Calculations on rutile TiO2 with HSE06, on the structure from r²SCANh, of the electrons alone, at long wavelengths yield a refractive index in HSE06 of 2.456 and a birefringence in HSE06 of 0.206. In experiments on it, the refractive index is 2.616 (rutile, at 589 nm, lower of two principal indices) and the size of the birefringence is 0.29 (rutile, at 589 nm, uniaxial positive).